{"compound": "monoclinic Mg₂Hg₄Se₄TeS", "space_group": "Cm", "method": "M06-SX", "calculated smallest direct gap [eV]": 1.076, "hole mass (harmonic mean over directions) [m_e]": 0.244}